First-principles data

compound & symmetry & case & theory & average outward movement of the atoms coordinating the defect site [angstrom] & maximum atomic displacement in the host lattice [angstrom] \\
\hline
Cd6 S2 Se3 Te1 & No. 157 & neutral antisite sulfur on the selenium sublattice, supercell of 36 atoms & DFT (r2SCAN) & -0.085 & 0.098 \\
PtPd6Cu & Fm-3m & neutral Cu vacancy, 32-atom cell & DFT (r2SCAN) & -0.011 & 0.011 \\
Ba3 Ga1 O5 & No. 140 & neutral gallium monovacancy, supercell of 36 atoms & DFT (r2SCAN) & -0.528 & 0.752 \\
TiCo3Al2 & Cmmm & neutral Ti-on-Al antisite (site 3 of 3), 36-atom cell & DFT (PBEsol) & -0.010 & 0.048 \\
B2 Lu1 O6 Sc1 & No. 148 & neutral scandium monovacancy, supercell of 40 atoms & DFT (r2SCAN) & 0.161 & 0.176 \\
CdHgSTe & I212121 & neutral S vacancy, 32-atom cell & DFT (r2SCAN) & 0.011 & 0.911 \\
LaFe2 & Fd-3m & neutral La vacancy, 24-atom cell & DFT (PBEsol) & -0.079 & 0.539 \\
Ag1 Cu1 S4 Sb1 & No. 74 & neutral silver monovacancy, supercell of 28 atoms & DFT (r2SCAN) & -0.083 & 0.164 \\
Hg2Zn4SeTe5 & P3m1 & neutral Te vacancy (site 1 of 5), 36-atom cell & DFT (r2SCAN) & -0.035 & 1.238 \\
Mo1 Si6 Ta1 W1 & No. 107 & neutral antisite tantalum on the tungsten sublattice, supercell of 36 atoms & DFT (r2SCAN) & 0.017 & 0.023 \\
gallium phosphide & No. 166 & neutral gallium monovacancy, supercell of 28 atoms & DFT (r2SCAN) & 0.010 & 0.496 \\
ScRhAu2 & P4/mmm & neutral Rh vacancy, 32-atom cell & DFT (r2SCAN) & 0.010 & 0.082 \\